La3NiAlS7 (P63), neutral Ni vacancy, Ni-rich | r²SCAN | energy of formation: 1.86 eV